First-principles data

We ran r2SCAN+SOC on SrLiCu2 (space group R-3m) (remark: doubtful: it includes the strain energy of another functional's geometry) and found that its formation energy is -0.01 eV per atom.
When BaLaO (space group P4/nmm) is calculated with PBEsol (remark: doubtful: it relaxed to a cell whose proportions differ from the given one's by over 8%), the formation energy is -1.84 eV per atom.
When Sc2S (space group P6_3/mmc) is calculated with PET-MAD-S 1.6 (machine-learned potential), the formation energy is -1.33 eV per atom.
We ran MACE-MPA-0+D3(BJ) (machine-learned potential) on Rb2CdZn2O4 (space group C2/m) and found that its formation energy is -1.44 eV per atom.
We ran PET-OMAD-S (machine-learned potential) on Au2AgAl (space group Cmmm) and found that its formation energy is -0.21 eV per atom.
We ran BEEF-vdW on W5MoN6 (space group P-62m) and found that its formation energy is -0.04 eV per atom.
When TlBiO4 (space group Cmmm) is calculated with SevenNet-0 (machine-learned potential) (remark: doubtful: the cells may differ in a second way, such as a distortion that only some of them made, so their differences needn't come from the stated change), the formation energy is -0.77 eV per atom.
We ran PBEsol+D3 on RbLiMgO2 (space group C2/m) (remark: doubtful: it includes the strain energy of another functional's geometry) and found that its formation energy is -2.13 eV per atom.
When Ti2RuMoC4 (space group P2/m) is calculated with r2SCAN-L (remark: doubtful: it includes the strain energy of another functional's geometry), the formation energy is -0.35 eV per atom.
We ran PET-OMat-S (machine-learned potential) on WGe2 (space group I4/mmm) and found that its formation energy is 0.07 eV per atom.
When NbRhNi (space group P6_3/mmc) is calculated with LDA, the formation energy is -0.39 eV per atom.
We ran HSE06 on HfNiRhIn (space group F-43m) and found that its formation energy is -0.68 eV per atom.
We ran SevenNet-0 (machine-learned potential) on CdSnS2 (space group P4/mmm) and found that its formation energy is -0.44 eV per atom.
When InAl5P4Sb2 (space group P3m1) is calculated with rMS-RPBEl, the formation energy is -0.36 eV per atom.
When LuTiSn (space group P4/nmm) is calculated with MACE-MPA-0 (machine-learned potential), the formation energy is -0.50 eV per atom.
We ran r²SCAN on Y4ScAl5 (space group P4/mmm) and found that its formation energy is -0.46 eV per atom.